First-principles data

The (0001) surface of low quartz (SiO₂) (7.4 Å slab) was studied in GGA-PBE, where its electron affinity equals 5.0 eV. When SiO2 (phase not stated) is measured, the electron affinity is 0.9 eV.